Q: What does PBEsol on HSE06 geometries give for the mean line of the regular Hf atoms inside the monoclinic HfO2 in a stack of interface model of monoclinic HfO₂(001) on a-SiO₂ (remark: one small model of the interface; the frozen core made Hf's shifts 21% too large in test molecules)?
A: The standard deviation over atoms of the initial-state Hf 4f shift is 0.09 eV.

Task: estimate the transition-state theory on rev-vdW-DF2//r2SCAN+rVV10 result for the reaction Mo(NtBu)2(NMe2)2 → Mo(NtBu)2(NMe2)* + NMe2* (Mo(NtBu)2(NMe2)2 = bis(tert-butylimido)bis(dimethylamido)molybdenum) at a full inhibitor layer of aniline (bound by aniline → C6H6N* + ½ H2; 4.5 per nm²) on TiN(100) (clean surface) (lateral cell area 1.78 nm², under 10 Pa of gas) (remark: not checked against measurements; from a constrained structure, not a true saddle; its electronic state is in doubt; the final products' energy is unknown; with estimated vibrations).
Answer: log10 of the net rate per site in s⁻¹, ignoring competing reactions (150 °C) -68.9, log10 of the net rate per site in s⁻¹, ignoring competing reactions (250 °C) -57.1 and log10 of the net rate per site in s⁻¹, ignoring competing reactions (350 °C) -49.1